DFT results

We ran DD-PBE0 on HSE06 geometries on an Al–O defect pair (Al_La–O_i) in hexagonal lanthana (q = +1, S = 1/2, approximately C1 symmetry) and found that its summed spin population Σρ(Al) is -0.01 electrons, its summed spin population Σρ(La) is -0.01 electrons and its summed spin population Σρ(O) is 1.01 electrons. We ran DD-PBE0 on HSE06 geometries on C on N's site next to Mg on Al's site in wurtzite AlN [P63mc] (charge +1, spin 1/2, about C1 symmetry) (remark: this charge is never the stable one) and found that its summed spin population Σρ(Al) is 0.09 electrons, its summed spin population Σρ(C) is 0.66 electrons, its summed spin population Σρ(Mg) is 0.04 electrons and its summed spin population Σρ(N) is 0.21 electrons. We ran DD-PBE0 on HSE06 geometries on Al on Ge's site next to N on O's site in α-quartz GeO2 [P3121] (charge +1, spin 1/2, about C1 symmetry) and found that its summed spin population Σρ(Al) is 0.00 electrons, its summed spin population Σρ(Ge) is 0.01 electrons, its summed spin population Σρ(N) is 0.68 electrons and its summed spin population Σρ(O) is 0.31 electrons. We ran PBEsol on HSE06 geometries on a Ca–Mg defect pair (Ca_Al–Mg_Al) in corundum (aluminum oxide) (q = -1, S = 1/2, approximately C1 symmetry) and found that its summed spin population Σρ(Al) is 0.00 electrons, its summed spin population Σρ(Ca) is 0.02 electrons, its summed spin population Σρ(Mg) is 0.00 electrons and its summed spin population Σρ(O) is 0.99 electrons. When an Al–B defect pair (Al_Si–B_C) in 4H-silicon carbide (4H, charge state -1, S = 1/2, hexagonal Si and quasi-cubic C sites, approximately Cs symmetry) is calculated with PBEsol on HSE06 geometries, the summed spin population Σρ(Al) is 0.13 electrons, the summed spin population Σρ(B) is 0.41 electrons, the summed spin population Σρ(C) is 0.36 electrons and the summed spin population Σρ(Si) is 0.11 electrons. When an Al–S defect pair (Al_Ge–S_Ge) in diamond-cubic germanium [Fd-3m] (experimental lattice constants, 0 charge state, S = 1/2, approximate C_3v symmetry) is calculated with DFT-HSE06 (remark: the cell is far too small for this state; sensitive to the k-mesh), the summed spin population Σρ(Al) is 0.01 electrons, the summed spin population Σρ(Ge) is 0.93 electrons and the summed spin population Σρ(S) is 0.06 electrons. We ran DD-PBE0 on HSE06 geometries on Al on Hf's site next to interstitial H in HfO2 [Pca21] (charge +1, spin 1/2, about C1 symmetry) (remark: a lower, rearranged state exists; the electron may be partly the host's own) and found that its summed spin population Σρ(Al) is 0.00 electrons, its summed spin population Σρ(H) is 0.00 electrons, its summed spin population Σρ(Hf) is -0.03 electrons and its summed spin population Σρ(O) is 1.03 electrons. We ran r2SCAN on HSE06 geometries on Al on Si's site next to P on Si's site in HfSiO4 [I41/amd] (charge +1, spin 1/2, about Cs symmetry) and found that its summed spin population Σρ(Al) is -0.01 electrons, its summed spin population Σρ(Hf) is -0.03 electrons, its summed spin population Σρ(O) is 1.04 electrons, its summed spin population Σρ(P) is 0.00 electrons and its summed spin population Σρ(Si) is 0.00 electrons.